DFT results

Compound & Space group & Case & Functional & Atomic volume [Å³ per atom] \\
\hline
RhNiAu$_{2}$O$_{4}$ & R$\bar{3}$m & superlattice, 1/1 stacking & GGA-PBEsol & 12 \\
TiZrSi$_{2}$O$_{8}$ & Pmma & superlattice, 2/2 stacking & HSE06 hybrid DFT & 10 \\